r2SCAN ΔSCF gives an Al atom (bonded to 1 H at 1.68 Å and 3 O at 1.74 to 1.80 Å; bonded to the added H; 2.8 Å into the amorphous Al2O3 from the electrode's outer plane) at H on O's site (1.8 Å into the amorphous Al2O3 from the electrode's outer plane) in a stack of a-Al2O3 between two TiN(001) contacts (5.2 extra O/nm²) (remark: atoms' shifts narrowly missed their lab check; one small model of the interface; the stack has a lower, rebuilt form; the shift's zero is unsure by a few tenths of an eV; the frozen core made Al's shifts 12% off in test molecules) an Al 2p core-level shift (CLS) referenced to the average binding energy 3 to 5.5 Å from the metal in amorphous Al2O3 with the defect absent of -0.10 eV.